Computed values

r²SCAN+rVV10 gives Ra₃PoSe₂ (space group P-3m1, trigonal) a zz component of the Po electric-field-gradient tensor in its principal axis system of 9.79 ×10²¹ V/m², a quadrupole asymmetry parameter for polonium of 0.00, a zz component of the Se electric-field-gradient tensor in its principal axis system of -1.07 ×10²¹ V/m² and a quadrupole asymmetry parameter for selenium of 0.00.
r²SCAN+U gives NaFe₃Al₆Si₆O₃₀B₃F (space group R3m, rhombohedral) a mean Bader basin volume V_Bader of F of 13.8 Å^3.
r²SCAN+rVV10 gives C₁₀H₁₄O₃S₂ (space group P2₁, monoclinic) a bulk-to-shear modulus ratio of 2.50, a speed of longitudinal sound waves of 3.61 km s⁻¹, a transverse wave speed cT of 1.85 km s⁻¹, a Debye-averaged speed of sound of 2.07 km s⁻¹, a Debye characteristic temperature of 293 K and a minimum lattice thermal conductivity of 0.92 W/(m K).
r²SCAN gives AlMnNa₂S₄ (space group I-4, tetragonal) a modulus of the aluminum nuclear quadrupole coupling e²Qq/h of 3.95 MHz, a frequency of the uppermost Al NQR line of 1.19 MHz, a zz component of the S electric-field-gradient tensor in its principal axis system of 6.06 ×10²¹ V/m², a quadrupole asymmetry parameter for sulfur of 0.56, a modulus of the sulfur nuclear quadrupole coupling e²Qq/h of 10.2 MHz and a frequency of the uppermost S NQR line of 5.35 MHz.